{"compound": "oxygen vacancy containing a single hydrogen atom, amorphous InGaZnO₄, 3 K/ps cooling", "method": "DD-PBE0", "remark": "a learned potential made the glass; not checked against measurements; in r2SCAN it would probably ionise first at some sites", "standard deviation over sites of the lowest single-hop migration barrier for H moving between metal atoms, charge state +1 [eV]": 0.71, "σ of the lowest single-hop energy barrier over sites, metal-bound H → hydroxyl, charge +1 [eV]": 0.28}